The (001) surface of W2MoGa (P4/nmm) was studied in r2SCAN, where its surface energy equals 0.86 J/m2.
rock-salt zirconium carbide (Fm-3m) was studied in r2SCAN, where its energy of formation equals -1.00 eV/atom. In the lab, it shows a formation enthalpy of -47.8 kcal/mol.
Within r2SCAN, Si2O3Se (Ima2) is found to have a net moment of 0.00 μB/atom.
LiCs2SbCl6 (Fm-3m) was studied in r2SCAN+rVV10, where its energy of formation equals -1.86 eV/atom.